Simulation summary

We ran PBEsol on Ag on Nb's site next to a vacancy of Nb in Nb (space group Im-3m) (in the lowest form on its migration path) (remark: a rival form or path lies close; this method missed its lab check) and found that its defect relaxation volume is -8.6 Å3.

When a platinum-for-silicon substitution in 4H-SiC (ground-state structure at each charge state q) is calculated with HSE06 (remark: not checked against measurements), the relaxation volume (charge state +1, electron reservoir at the VBM) is 6.0 Å3, the trace of the relaxation volume tensor for q = +1, E_F at the CBM is 6.4 Å3, the slope of defect formation energy vs. (001) biaxial tensile strain, charge state +1, Fermi level at VBM is -122 meV/% and the ∂E_form/∂ε for [100] uniaxial loading with free lateral relaxation, tensile strain positive, charge +1, Fermi energy at the VBM is -48 meV/%.

We ran r²SCAN on a beryllium interstitial defect in ZnGaInO4 (space group P2/m, no. 10) (ordered cations, minimum-energy point on the diffusion path) (remark: a rival form or path lies close; not checked against measurements) and found that its relaxation volume (charge state +2, electron reservoir at the VBM) is 10.9 Å3 and its trace of the relaxation volume tensor for q = +2, E_F at the CBM is 17.2 Å3.

We ran r²SCAN on interstitial nitrogen in cubic BN (ground-state structure at each charge state q) (remark: not checked against measurements) and found that its relaxation volume (charge state -1, electron reservoir at the VBM) is 11.7 Å3, its trace of the relaxation volume tensor for q = -1, E_F at the CBM is 11.2 Å3, its lowest (most negative or least positive) strain derivative of the formation energy among defect orientations, (001) biaxial tension, charge state -1, Fermi level at the valence band maximum is -602 meV/%, its biaxial strain coefficient of the defect formation energy ((001) plane, tensile positive), highest value over all orientations, charge state -1, Fermi energy at the valence-band edge is -148 meV/%, its lowest slope of formation energy vs. tensile strain among defect orientations, uniaxial stress along [110], charge -1, Fermi level at the valence band maximum is -303 meV/% and its upper limit over orientations of the formation energy vs. tensile strain slope, uniaxial stress along [110], charge -1, Fermi energy at the valence band edge is -75 meV/%.